Simulation summary

## α-cristobalite SiO$_{2}$(101) with a single-silanol surface concentration of 4.9 × 10¹⁴ cm⁻², reaction O-H* + Ti(OEt)4 → O-Ti(OEt)3* + EtOH (first ligand exchange), 1.63 nm² cell
r2SCAN+rVV10 results
ΔE$_{ZPE}$ for the forward barrier from the adsorbed state: -0.09 eV
ΔZPE‡ relative to the separated reactants: -0.07 eV
zero-point energy correction to the adsorption energy before reaction: 0.01 eV
vibrational zero-point energy of the separated products relative to the separated reactants: 0.00 eV